RPBE gives Zr diffusion in bulk hcp Ru (remark: the same calculation in r2SCAN missed its lab check) an energy of the substitutional Zr above the most stable state of Zr there of 0.00 eV and an energy of the pair of substitutional Zr and a vacancy on Ru sites above the most stable state of Zr there of 2.27 eV. RPBE predicts that Zr diffusion along the Σ5 (310)[001] symmetric tilt grain boundary in bcc Mo (remark: the same calculation in r2SCAN missed its lab check) has an energy of the substitutional Zr above the most stable state of Zr there of 0.00 eV, an energy of the pair of substitutional Zr and a vacancy on Mo sites above the most stable state of Zr there of 0.91 eV and an energy of the Zr interstitial or interstitialcy above the most stable state of Zr there of 1.92 eV.